Computed values

NiNbB3 [Cmcm] / r²SCAN / average Bader charge of Nb 1.47 e / average Bader charge of Ni 0.25 e / average Bader charge of B -0.57 e
InLuO3 [Pnma] / r²SCAN / modulus of elasticity in shear 62.8 GPa / elastic modulus (E) 167 GPa / Poisson's ratio σ 0.33 / volumetric mass density 8.90 g/cc / inverse volume compressibility 156 GPa / Ranganathan–Ostoja-Starzewski anisotropy index 0.73 [experimental value: InLuO3 (P63cm): density = 8.3 g/cm³]
La2Ir7Al12 [P-6] / r²SCAN / plasma frequency ωp 2.54 eV / root-mean-square Fermi velocity 4.44 ×10⁵ m/s / product of electrical resistivity ρ and carrier mean free path λ 39.9 ×10⁻¹⁶ Ω m² / minimum plasma energy ħω_p 0.94 eV / maximum plasma frequency 4.20 eV / resistivity–mean free path product along the best axis 15.6 ×10⁻¹⁶ Ω m²
BiLaSrBaO6 [Pc] / r2SCAN + SOC / valence-band spin splitting 0.00 meV / spin-splitting coefficient αVB 0.08 eV Å / conduction-band spin splitting Δc 0.00 meV / SOC-induced spin-splitting parameter α (conduction band) 0.06 eV Å